Crystal, Theory, Remark, E_act vs. separately adsorbed reactants [eV]
reaction of adsorbed cyclo[CCCHCHCHCH] with adsorbed O to adsorbed cyclo[CCCCHCHCH] and OH on Rh(100), r²SCAN+rVV10//rev-vdW-DF2, the same calculation in rev-vdW-DF2 missed its lab check, 1.30